{"formula": "4-atom Cu cluster on bare bixbyite In2O3(111)", "case": "without surface reaction", "xc": "HSE06+D3(BJ)//r2SCAN+rVV10", "remark": "the same calculation in r2SCAN+rVV10 missed its lab check", "energy of the heaped or upright form less the flat-lying form [eV]": -0.35}
{"formula": "gas-phase ion-pair formation e⁻ + Fe(allyl) → Fe⁺ + allyl⁻ + e⁻", "xc": "CCSD(T)//ωB97X-D3(BJ)", "remark": "not checked against measurements; a ground state's spin is unsure", "thermochemical threshold energy at 0 K [eV]": 8.73}
{"formula": "Si₃H₈* → SiH₃SiHSiH₃* + H* on Si-terminated tetragonal MoSi₂(112) with 16.9 preadsorbed Si atoms/nm²", "case": "slab area 1.24 × 10⁻¹⁴ cm² per cell", "xc": "harmonic transition-state theory on r2SCAN+rVV10//rev-vdW-DF2", "remark": "the same calculation in rev-vdW-DF2 missed its lab check on clean surfaces' barriers; the surface itself rearranges; the layer rearranges into a lower form than its reference; the layer has a lower arrangement that the search missed; counts from the reactant's rearranged layer", "log10 of the forward rate constant in s⁻¹ (200 °C)": 7.4, "log10 of the forward rate constant in s⁻¹ (300 °C)": 8.1, "log10 of the forward rate constant in s⁻¹ (400 °C)": 8.6, "log10 of the backward rate constant in s⁻¹ (300 °C, per site at unit coverages)": -5.1}
{"formula": "GaInO₄Zn", "sg": "P2/m", "case": "silver dopant on a gallium site, Ga and Zn ordered in rows, charge -1, spin 1/2, about Cs symmetry, nucleus: O with 2 Zn at 1.91 Å, 1 Ga at 1.96 Å and 1 Ag at 2.23 Å, 2.23 Å from the atom with the most spin", "xc": "PBEsol on HSE06 geometries", "isotropic ¹⁷O hyperfine coupling a [MHz]": -22.3, "axial ¹⁷O hyperfine coupling b (A∥ = a + 2b) [MHz]": -12.2, "quadrupole coupling eQVzz/h of ¹⁷O [MHz]": 0.34, "net spin on the atom (in its Voronoi cell) [electrons]": 0.074}
{"formula": "Σ37 (750)[001] symmetric tilt grain boundary in bcc Ta", "xc": "RPBE", "remark": "not checked against measurements", "work of separation [J/m²]": 3.58}
{"formula": "a-InGaZnO (In:Ga:Zn = 2:2:1) with one O atom replaced by N", "case": "O site, originally CN = 3 with r(O–In) = 2.05, 2.07, 2.14 Å", "xc": "r2SCAN", "remark": "a learned potential made the glass; not checked against measurements, and a related check on crystals missed; a single hole may be bound too weakly; one site in one model", "effective correlation energy U [eV]": 0.00}
{"formula": "Ni_2/graphene", "case": "without surface reaction", "xc": "rev-vdW-DF2", "remark": "the same calculation in r2SCAN+rVV10 missed its lab check", "energy of the heaped or upright form less the flat-lying form [eV]": -0.17}
{"formula": "hydroxylated α-cristobalite SiO₂(101) (single silanols, 4.9 OH/nm²)", "case": "surface O atom (bonded to H and Si, and to Zr of the adsorbate; 0.1 Å above the adsorbate-free surface's top heavy atom) beside the adsorbed product of the step O-H* + Zr(NEtMe)4 → O-Zr(NEtMe)3* + HNEtMe, surface concentration Γ = 0.61 nm⁻²", "xc": "r2SCAN ΔSCF on r2SCAN+rVV10 geometries", "remark": "its lab check passed, but had no case like this; the product may have lower forms", "core-level O 1s binding energy (from the vacuum level of the adsorbate-free surface, calibrated to one measured line) [eV]": 538.93, "core-level O 1s binding-energy shift (relative to the substrate's own line) [eV]": 0.96, "initial-state part of the O 1s shift (relative to the substrate's own line) [eV]": 0.81, "final-state (screening) part of the O 1s shift (relative to the substrate's own line) [eV]": 0.15}
{"formula": "amorphous indium gallium zinc oxide with an atomic ratio of In:Ga:Zn = 4:2:3", "case": "mean spectrum of 8 random O atoms, quenched sample no. 2, free of defects, convolved with a 1 eV broadening function, energies calibrated on the observed peak of ZnO", "xc": "r2SCAN with half a core hole", "remark": "such values missed their lab check; a learned potential made the glass", "onset of the O K-edge absorption (where the cross-section reaches 0.25 Mb) [eV]": 531.47, "centroid of the O K-edge absorption (over 528 to 548 eV) [eV]": 538.67, "peak energy of the O K-edge absorption (1st of 2 peaks) [eV]": 536.8, "peak energy of the O K-edge absorption (2nd of 2 peaks) [eV]": 538.7}
{"formula": "HCOOH adsorbed on hydroxylated monoclinic HfO2(-111), with 2.3 terminal OH and 2.3 bridging OH per nm²", "case": "coverage 0.76 per nm², reacted: split into CHO2 (on Hf) and H (on O), 1 O-H bond opened", "xc": "r2SCAN+rVV10", "remark": "not checked against measurements; other products may be lower", "reactive adsorption energy from the gas (negative if exothermic) [eV]": -2.49}
{"formula": "amorphous-phase Al₂SiO₅", "case": "reaction Si-O + H2O → Si-OH + H-O of one molecule with one Si-O bond, breaking one 1.61 Å bond picked to give a low-energy product, where the target Si has 4 bonds to O and the outgoing O has 1 to Si and 1 to Al, meeting at 113°", "xc": "PBE0-D3(BJ) on r2SCAN+rVV10 geometries", "remark": "the same calculation in r2SCAN+rVV10 missed its lab check on reaction energies; a learned potential made the glass; other bonds change too; the search is unsure in glasses with a metal", "reaction energy (from the free gas and the empty glass, negative if favourable) [eV]": -1.03}
{"formula": "amorphous indium gallium zinc oxide with an atomic ratio of In:Ga:Zn = 2:1:1", "case": "Zn atom (bonded to 4 O; to 5 O without the defect; 2.61 Å from the defect) at an O vacancy holding one H (charge +1; as H on metal; the missing O was bonded to 1 In, 1 Ga and 1 Zn; nearest metals Ga at 1.8 Å, In at 2.3 Å, Zn at 2.6 Å, Ga at 3.3 Å and Zn at 3.5 Å)", "xc": "r2SCAN", "remark": "such values missed their lab check; a learned potential made the glass", "quadrupole coupling C_Q of ⁶⁷Zn [MHz]": 30.9, "field-gradient asymmetry η": 0.42}
{"formula": "the gas-phase dissociative ionization e⁻ + InCl(OH2) → In(OH2)⁺ + Cl + 2 e⁻", "xc": "B2GP-PLYP-D3(BJ)//ωB97X-D3(BJ)", "remark": "not checked against measurements", "thermochemical threshold energy at 0 K [eV]": 9.60}
{"formula": "c-BN", "case": "interstitial hydrogen atom, charge-neutral, 1 unpaired spin", "xc": "HSE06", "remark": "from a small supercell, whose images affect the defect strongly", "distance from H to N (the nearest N) [Å]": 1.05, "stretching force constant between H and N (the nearest N) [eV/Å²]": 18.4, "distance from H to B (the nearest B) [Å]": 1.30, "stretching force constant between H and B (the nearest B) [eV/Å²]": -2.7, "distance from H to B (the 2nd to 4th nearest B) [Å]": 2.00, "stretching force constant between H and B (the 2nd to 4th nearest B) [eV/Å²]": 3.9}
{"formula": "electron-induced cleavage of a free BH(NH₂)₂ molecule into neutral BH(NH₂), the NH₂⁺ fragment ion and 2 outgoing electrons", "xc": "ωB97M-V//ωB97X-D3(BJ)", "remark": "not checked against measurements", "thermochemical threshold energy at 0 K [eV]": 16.69}
{"formula": "an SnS-type monolayer of SnS", "case": "at +4% biaxial strain, relaxed from a polar start", "xc": "LDA", "remark": "not checked against measurements", "valence band maximum relative to the vacuum above [eV]": -4.971, "conduction band minimum relative to the vacuum above [eV]": -3.655}
{"formula": "ferroelectric Pca2_1 Hf₀.₅Zr₀.₅O₂(111) film sandwiched between Ru(0001) electrodes under short-circuit conditions", "case": "6 cation planes thick, ordered alloy, hcp Ru strained to fit the film, abrupt single-domain model, polarization counted from cubic fluorite, with W in place of all the outermost cations and 1 O added for each outermost cation at its top interface, polarized away from the top interface", "xc": "r2SCAN+rVV10", "remark": "the same calculation in HSE06 missed its lab check; the film became distorted at an interface", "electron barrier (interface that the polarization points away from) [eV]": 1.76, "electron barrier (interface that the polarization points toward) [eV]": 2.00, "hole barrier (interface that the polarization points away from) [eV]": 2.76, "hole barrier (interface that the polarization points toward) [eV]": 2.53}
{"formula": "isolated slab with 5 metal-atom layers built from bulk ferroelectric Pca21 Hf₀.₅Zr₀.₅O₂ in the (111) orientation", "case": "P_s along c, interleaved Hf and Zr atomic layers, H⁺(ads) on the negative surface and OH⁻(ads) on the positive, 1 each per 45 Å² cell", "xc": "r2SCAN on r2SCAN+rVV10 geometries", "remark": "not checked against measurements; sensitive to the arrangement of H", "vacuum level at the polarization's positive face minus that at its negative face [eV]": 0.54}
{"formula": "the reaction SiH4* + Cl* → SiH3* + HCl* on Si-terminated NbSi2(10-12)", "xc": "rev-vdW-DF2", "remark": "this method missed its lab check; only an estimate, as no saddle converged", "activation barrier from the separately adsorbed reactants [eV]": 1.42}
{"formula": "pristine Ru(0001)", "case": "(cyclopentadienyl)tris(dimethylamido)hafnium adsorbed on a full inhibitor layer of HCOOH (bound by HCOOH → CHO2* + ½ H2; 7.6 per nm²), 10 Pa gas pressure, 1.57 nm² cell", "xc": "transition-state theory on rev-vdW-DF2//r2SCAN+rVV10", "remark": "not checked against measurements; with estimated vibrations", "log10 of the equilibrium fractional coverage by the intact molecule, ignoring reactions (250 °C)": -7.3}
{"formula": "C-type O₃Y₂", "case": "carbon dopant on an oxygen site", "xc": "r2SCAN with HSE06 band edges", "zero phonon line (hole capture at charge 0) [eV]": 2.86, "relaxation energy (hole capture at charge 0) [eV]": 1.56, "mean phonon energy (hole capture at charge 0) [meV]": 31, "lower bound on the Huang Rhys factor (hole capture at charge 0)": 50.7, "classical barrier to nonradiative capture (hole capture at charge 0) [eV]": 0.27, "emission width at 300 K (hole capture at charge 0) [eV]": 0.71}
{"formula": "Hf[N(CH3)2]4 on pristine Ir(111)", "case": "adsorbed without dissociation, 0.98/nm²", "xc": "r2SCAN+rVV10", "shortest bond from adsorbate Hf to surface Ir [Å]": 2.85, "shortest bond from adsorbate N to surface Ir [Å]": 2.12, "largest change in Hf-N bond length on adsorption [Å]": 0.310, "largest change in C-N bond length on adsorption [Å]": 0.022}
{"formula": "an adlayer of atomic Ti on Si/Ti-terminated C54-TiSi2(131) (axes a < b < c)", "case": "1.11 nm² cell", "xc": "optB88-vdW//rev-vdW-DF2", "remark": "not checked against measurements", "mean formation energy per adsorbate (0.9 per nm², against Ti(s)) [eV]": 0.27}
{"formula": "polar orthorhombic (Pca21) Hf0.5Zr0.5O2 with Sc on 6.25% of the cation sites and compensating vacancies on 1.56% of the O sites", "case": "(111) film at +2% biaxial strain, one quasi-random Hf15Zr15Sc2O63 cell, single domain, axis 1 the long one and 3 along the polarization as counted from fluorite", "xc": "r2SCAN+rVV10", "clamped-ion piezoelectric constant e33 [C/m²]": 0.58, "internal-strain part of the piezoelectric constant e33 [C/m²]": -1.81, "clamped-ion elastic constant C33 [GPa]": 419}
{"formula": "beta-N₄Si₃", "case": "carbon dopant on a nitrogen site, at the N site with 3 Si neighbors (average distance 1.74 Å), spin moment 1 μB in the 0 charge state and 0 μB in the -1 charge state, with the 0 charge state in a metastable structure", "xc": "r2SCAN", "remark": "this method missed its lab check", "transition level above valence band (0/-1) [eV]": 1.43, "transition level below conduction band (0/-1) [eV]": 3.56}
{"formula": "amorphous indium gallium zinc oxide with an atomic ratio of In:Ga:Zn = 1:3:6", "case": "In atom (bonded to 6 O; 2.68 Å from the defect) at interstitial H (charge -1; as a hydroxyl; nearest metals Zn at 2.4 Å, Zn at 2.7 Å, In at 2.7 Å, In at 2.7 Å and In at 2.8 Å)", "xc": "r2SCAN", "remark": "not checked against measurements; a learned potential made the glass; metals trap two of the electrons, and in HSE06 such forms are almost never as stable as charge +1; includes a lasting rearrangement of the glass; without the cell's charged background, about 0.2 eV higher per unit of positive charge; with the core hole its sign may differ", "initial-state In 1s binding-energy shift (relative to its element's mean in the defect-free film) [eV]": 0.21, "initial-state In 1s binding-energy shift (relative to the same atom without the defect) [eV]": -0.23}
{"formula": "electron-induced heterolytic cleavage HNO → NO⁺ + H⁻ in the gas phase", "xc": "r2SCAN-D4//ωB97X-D3(BJ)", "remark": "not checked against measurements", "thermochemical threshold energy at 0 K [eV]": 10.79}
{"formula": "2H-MoTe₂", "case": "antimony dopant on a molybdenum site", "xc": "HSE06", "remark": "this method missed its lab check on levels", "zero phonon line (electron capture at charge 0) [eV]": 0.69}
{"formula": "amorphous In-Zn-O with In:Zn = 1:3", "case": "O atom (bonded to 4 Zn; 3.22 Å from the defect) at an O vacancy (charge 0; the missing O was bonded to 1 In and 3 Zn; nearest metals Zn at 1.4 Å, Zn at 1.8 Å, In at 2.0 Å, Zn at 2.5 Å and Zn at 3.1 Å)", "xc": "r2SCAN", "remark": "not checked against measurements; a learned potential made the glass; the structure isn't a minimum in HSE06; with the core hole its sign may differ", "initial-state O 1s binding-energy shift (relative to its element's mean in the defect-free film) [eV]": 0.00, "initial-state O 1s binding-energy shift (relative to the same atom without the defect) [eV]": -0.11}
{"formula": "clean NiSi(010) (Pnma setting, b the shortest axis)", "case": "Cl atom (bonded to Si, and to Si of the surface) of intact adsorbed SiMeCl3, surface concentration Γ = 0.89 nm⁻²", "xc": "PBEsol ΔSCF on r2SCAN+rVV10 geometries", "remark": "not checked against measurements; the thin slab distorts; the surface is metastable, as it has a lower form; at best metastable, as a reacted form is lower", "core-level Cl 2p3/2 binding-energy shift (relative to Cl bonded to Si in gaseous SiMeCl3, after adding the adsorbate-free surface's work function) [eV]": -1.82}
{"formula": "Al", "sg": "Fm3̄m", "case": "Ge_Al at the ISF on the (111) plane", "xc": "r2SCAN (VASP)", "relaxation volume (far from the fault) [Å³]": 1.7}
{"formula": "hexagonal close-packed Mg", "xc": "r2SCAN", "remark": "not checked against measurements", "share of the Fermi surface area (open sheets) [%]": 50, "share of the Fermi surface area (closed electron pockets) [%]": 50}